compound & symmetry & case & functional & remark & work function [eV] \\
\hline
FeCo3Pd3 & Imm2 & (010) surface, 3.5 Å film & PBEsol & - & 4.8 \\
La5 Ru1 Se4 & I4/m, #87 & (1 1 0) slab, 13.4 Å thick film & rMS-RPBEl & - & 2.5 \\
Al1 N1 Ti1 & I-4m2, #119 & (1 0 0) slab, 4.2 Å thick film & HSE06 & - & 3.3 \\
B1 Ba1 P1 Ru2 & I4mm, #107 & (1 0 0) slab, 6.0 Å thick film & r2SCAN & - & 3.7 \\
Mg2Sc3Pd4 & P-3m1 & (10-10) surface, 7.9 Å film & HISS & - & 3.5 \\
LaScPd2 & P4/mmm & (110) surface, 9.5 Å film & HSE06 & - & 2.9 \\
Ru1 W8 & I4/mmm, #139 & (1 0 0) slab, 9.4 Å thick film & PBEsol & - & 4.3 \\
Al5 Co1 Cu4 & C2/m, #12 & (1 0 0) slab, 20.0 Å thick film & PBEsol & - & 4.2 \\
Ag8 Mg1 Sn2 & C2/m, #12 & (1 1 0) slab, 3.9 Å thick film & r2SCAN & - & 4.4 \\
Ga1 Mg4 Pt2 Si1 & P-6m2, #187 & (11-20) slab, 8.6 Å thick film & r2SCAN & - & 4.2 \\
In4 Sb1 Te3 & I4/mmm, #139 & (1 0 0) slab, 15.3 Å thick film & r2SCAN+SOC & - & 4.3 \\
Au2 In1 Mg3 & P4/mmm, #123 & (1 0 1) slab, 9.5 Å thick film & HSE06 & - & 3.8 \\
Hf2 Sc1 Si2 & P4/mbm, #127 & (1 0 0) slab, 7.0 Å thick film & r2SCAN & - & 3.7 \\
Au1 Fe1 Pd2 & P4/mmm, #123 & (1 1 0) slab, 3.9 Å thick film & PBEsol+SOC & - & 5.1 \\
B1 Ru1 & - & slab model of the (10-10) surface, around 12 angstroms thick, outermost boron swapped out for carbon & HSEsol & - & 5.2 \\
Ni6 Pt5 V1 & Immm, #71 & (0 0 1) slab, 5.6 Å thick film & r2SCAN & doubtful & 5.1 \\